First-principles data

## (101)-oriented SiO2 in the alpha-cristobalite phase with 4.9 surface Cl atoms per nm², etch step (*O)2SiCl2 + HCl(g) + H2O(g) → (*O)SiCl3 + *OH + H2O(g) (HCl breaking the Si-O back bond, with H2O as the proton's relay; once the site has reacted with 1 HCl), 1.63 nm² slab model
HSE06-D3(BJ)//r²SCAN+rVV10 with a CCSD(T) cluster correction results
remark: not checked against measurements
energy of co-adsorption of both molecules prior to reaction (exothermic negative): -0.50 eV
E(separated products) − E(separated reactants): 0.92 eV
adsorbed product complex energy with respect to the isolated reactants: 0.43 eV